{"compound": "Zr7TaAu2C4As2", "space_group": "No. 156", "system": "intermediate pair", "method": "r²SCAN", "lattice constant a [Å]": 6.784, "lattice constant c [Å]": 13.20, "shortest distance between the two Ta atoms [Å]": 4.471}
{"compound": "HgO", "space_group": "P3221", "system": "As substituting for O, 1 in 12", "method": "OFR2", "calculated widest gap near the Fermi level [eV]": 0.227, "calculated gap between filled and empty levels [eV]": 0.227, "experimental value": "undoped HgO (montroydite, Pnma): band gap = 1.9 eV"}
{"compound": "Sc2Rh4Pt2B", "space_group": "No. 139", "system": "Al_B, 1 of 4 replaced", "method": "HSE", "density of states within about 0.4 eV of the Fermi level [states/eV per atom]": 0.544}
{"compound": "ZrPt2Se4Te2", "space_group": "No. 8", "system": "freestanding sheet, thickness 1 layer", "method": "r2SCAN+D3(BJ)", "formation energy [eV/atom]": -0.61}
{"compound": "ordered Hf0.5Zr0.5C", "space_group": "No. 164", "system": "neutral Vac_Zr (site 1 of 2), 36-atom simulation cell, with respect to the elemental phases", "method": "r2SCAN+SOC", "remark": "doubtful: it includes the strain energy of another functional's geometry", "formation energy [eV]": 9.78}
{"compound": "Ru4Ni (110) surface", "space_group": "No. 71", "system": "8.6-Å-thick slab", "method": "LDA", "work function [eV]": 5.40}
{"compound": "HfPd2In", "space_group": "P4/mmm", "system": "(110) surface, 7.1 Å film", "method": "GGA-PBEsol", "surface energy [J/m2]": 1.26}
{"compound": "FePt2Ni8", "space_group": "C2/m", "system": "(100) surface, 18.5 Å film", "method": "GGA-PBEsol", "density of states within about 0.2 eV of the Fermi level [states/eV per atom]": 1.168, "spin polarisation near the Fermi level [%]": -62.96, "largest spin moment on one atom [μB]": 2.858}
{"compound": "NbRu4CuAl4", "space_group": "Amm2", "system": "(010) surface, 8.4 Å film", "method": "r2SCAN+SOC", "work function [eV]": 4.79}
{"compound": "Mg3Cd2Zn3O8", "space_group": "Cm", "system": "neutral Mg vacancy (site 1 of 3), 32-atom cell", "method": "GGA-PBEsol", "net spin moment of the cell [μB]": 1.995, "largest spin moment on one atom [μB]": 0.337}
{"compound": "YZr2Ga (110) surface", "space_group": "No. 63", "system": "8.3-Å-thick slab", "method": "r2SCAN+SOC", "surface energy [J/m2]": 1.57}
{"compound": "ScCuB", "space_group": "No. 63", "method": "r²SCAN", "lattice constant a [Å]": 3.440, "lattice constant b [Å]": 13.94, "lattice constant c [Å]": 3.126, "density [g/cm³]": 5.288, "mean distance to the nearest neighbour [Å]": 2.233, "shortest distance between two atoms [Å]": 1.772}
{"compound": "Ti2Pt2GaSb", "space_group": "No. 122", "method": "GGA-PBEsol", "remark": "without LO-TO splitting", "highest zone-center phonon [cm-1]": 285}
{"compound": "BaSrPbV2O8", "space_group": "No. 160", "method": "WC", "remark": "doubtful: it includes the strain energy of another functional's geometry", "energy of mixing from Ba2SrV2O8 and SrPb2V2O8 in the R-3m structure [meV/atom]": 5.133}
{"compound": "La3Ir (100) surface", "space_group": "No. 62", "system": "3.7-Å-thick slab", "method": "r2SCAN+D3(BJ)", "work function [eV]": 2.50}
{"compound": "Ti2WTa2C5", "space_group": "No. 160", "system": "neutral Vac_C (next to 3 Ta and 3 W), 40-atom simulation cell, with respect to the elemental phases", "method": "OFR2", "remark": "doubtful: it includes the strain energy of another functional's geometry", "formation energy [eV]": -0.20}
{"compound": "Pt2AgGa2", "space_group": "P4/mbm", "system": "(101) surface, 10.5 Å film", "method": "HSE", "calculated band gap [eV]": 0.00}
{"compound": "La2MnIr3Si4", "space_group": "No. 115", "system": "neutral Vac_Si (site 2 of 3), periodic cell with 30 atoms", "method": "GGA-PBEsol", "density of states within about 0.4 eV of the Fermi level [states/eV per atom]": 0.710, "spin polarisation near the Fermi level [%]": -13.46, "net spin moment of the cell [μB]": 6.611, "largest spin moment on one atom [μB]": 2.405}
{"compound": "BaLa2MnS5", "space_group": "No. 140", "system": "Zr_La, 1 of 8 replaced", "method": "HSE", "remark": "not the ground state", "net spin moment of the cell [μB]": 19, "largest spin moment on one atom [μB]": 4.162}
{"compound": "Zr5TaRu8Ga2", "space_group": "P2/m", "method": "HSE", "remark": "doubtful: it includes the strain energy of another functional's geometry", "formation energy [eV/atom]": -0.86}
{"compound": "RhCo", "space_group": "P4mm", "system": "(110) surface, 7.4 Å film", "method": "HSE", "remark": "doubtful: the k-mesh, or the interpolation on it, may be too coarse", "work function [eV]": 4.41}
{"compound": "BaCrO4", "space_group": "No. 62", "system": "Cr-site vanadium, 1 of 8 replaced", "method": "r2SCAN+rVV10", "net spin moment of the cell [μB]": 1, "largest spin moment on one atom [μB]": 0.694}
{"compound": "Pd2In3", "space_group": "No. 164", "system": "Be_Pd, 1 of 18 replaced", "method": "r²SCAN", "remark": "doubtful", "substitution energy [eV]": 2.03}
{"compound": "Ag3In5Sn", "space_group": "Cm", "system": "neutral Ag vacancy (next to 2 Ag, 6 In and 2 Sn), 27-atom cell", "method": "GGA-PBEsol", "density of states within about 0.4 eV of the Fermi level [states/eV per atom]": 0.406}
{"compound": "CaMgLa2 (110) surface", "space_group": "No. 123", "system": "5.7-Å-thick slab", "method": "HSE", "calculated band gap [eV]": 0.00}
{"compound": "Zr4InC2S", "space_group": "P-6m2", "system": "neutral C interstitial, 32-atom cell", "method": "LDA", "remark": "doubtful: the average over energy may be far from the value at the Fermi level itself, and can even change the other way", "density of states within about 0.4 eV of the Fermi level [states/eV per atom]": 0.341}
{"compound": "Ni3Cu7", "space_group": "No. 12", "method": "EAM (force field)", "bulk modulus [GPa]": 151}
{"compound": "Co2Al3", "space_group": "R-3m", "system": "(10-11) surface, 4.7 Å film", "method": "r2SCAN+rVV10", "remark": "doubtful", "spin polarisation near the Fermi level [%]": 0.12}
{"compound": "SrIrGe2", "space_group": "No. 15", "system": "Ca_Sr, 1 of 8 replaced", "method": "HSE", "substitution energy [eV]": 0.03}
{"compound": "WC-type MoC", "method": "r2SCAN+rVV10", "density of states within about 0.4 eV of the Fermi level [states/eV per atom]": 0.207}
{"compound": "BaIrGa2", "space_group": "P63/mmc", "system": "(10-10) surface, 3.7 Å film", "method": "r²SCAN", "remark": "doubtful", "work function [eV]": 3.21}
{"compound": "FeCoPtNi", "space_group": "No. 160", "method": "EAM (force field)", "remark": "without LO-TO splitting", "highest zone-center phonon [cm-1]": 290}